When diamond (space group Fd-3m) doped with 0.781 at.% substitutional germanium on carbon sites (1.4×10²¹ atoms/cm³) (periodically repeated neutral dopants, lattice constants fixed at the undoped r2SCAN values, no SOC) is calculated with TASK on r²SCAN geometries (remark: not checked against measurements), the number of free carriers each dopant contributes to the host bands is 0.00.